Calculated properties

We ran the learned potential PET-MAD, at its own relaxed structure and not DFT's on Th$_3$InN in Pm$\bar{3}$m, no. 221 and found that its V$_0$ (MLIP-relaxed structure) is 24.67 Å³ per atom, its formation energy ΔE$_f$ with structures relaxed and evaluated by a machine-learned interatomic potential is -0.954 eV per atom and its ML-potential decomposition energy (negative if stable, all structures relaxed with the same potential) is -10 meV atom⁻¹.
We ran the learned potential PET-MAD, at its own relaxed structure and not DFT's on Tl$_2$Cd$_2$Te$_3$ in R$\bar{3}$m, no. 166 and found that its V$_0$ (MLIP-relaxed structure) is 35.89 Å³ per atom, its formation energy ΔE$_f$ with structures relaxed and evaluated by a machine-learned interatomic potential is -0.448 eV per atom and its ML-potential decomposition energy (negative if stable, all structures relaxed with the same potential) is 52 meV atom⁻¹.
We ran the learned potential PET-MAD, at its own relaxed structure and not DFT's on YTh$_7$C$_2$ in R$\bar{3}$m, no. 166 and found that its V$_0$ (MLIP-relaxed structure) is 27.12 Å³ per atom, its formation energy ΔE$_f$ with structures relaxed and evaluated by a machine-learned interatomic potential is -0.163 eV per atom and its ML-potential decomposition energy (negative if stable, all structures relaxed with the same potential) is 59 meV atom⁻¹.
We ran the learned potential PET-MAD, at its own relaxed structure and not DFT's on BiSbS2 in R-3m and found that its V$_0$ (MLIP-relaxed structure) is 27.63 Å³ per atom, its formation energy ΔE$_f$ with structures relaxed and evaluated by a machine-learned interatomic potential is -0.118 eV per atom and its ML-potential decomposition energy (negative if stable, all structures relaxed with the same potential) is 211 meV atom⁻¹.
We ran the learned potential PET-OMATPES, at its own relaxed structure and not DFT's on Ce$_4$MgCo$_6$Ge$_6$ in Im$\bar{3}$m, no. 229 and found that its V$_0$ (MLIP-relaxed structure) is 17.34 Å³ per atom, its formation energy ΔE$_f$ with structures relaxed and evaluated by a machine-learned interatomic potential is -0.498 eV per atom and its ML-potential decomposition energy (negative if stable, all structures relaxed with the same potential) is 52 meV atom⁻¹.
We ran the learned potential PET-MAD, at its own relaxed structure and not DFT's on La2AgSi3 in P-6m2 and found that its V$_0$ (MLIP-relaxed structure) is 22.71 Å³ per atom, its formation energy ΔE$_f$ with structures relaxed and evaluated by a machine-learned interatomic potential is -0.661 eV per atom and its ML-potential decomposition energy (negative if stable, all structures relaxed with the same potential) is 62 meV atom⁻¹.
We ran the learned potential PET-MAD, at its own relaxed structure and not DFT's on Li$_8$BaPd in Fm$\bar{3}$m, no. 225 and found that its V$_0$ (MLIP-relaxed structure) is 25.37 Å³ per atom, its formation energy ΔE$_f$ with structures relaxed and evaluated by a machine-learned interatomic potential is -0.083 eV per atom and its ML-potential decomposition energy (negative if stable, all structures relaxed with the same potential) is 46 meV atom⁻¹.
When NaCa$_2$BiF$_4$ in P4/mmm, no. 123 is calculated with the learned potential PET-MAD, at its own relaxed structure and not DFT's, the V$_0$ (MLIP-relaxed structure) is 19.08 Å³ per atom, the formation energy ΔE$_f$ with structures relaxed and evaluated by a machine-learned interatomic potential is -3.071 eV per atom and the ML-potential decomposition energy (negative if stable, all structures relaxed with the same potential) is 220 meV atom⁻¹.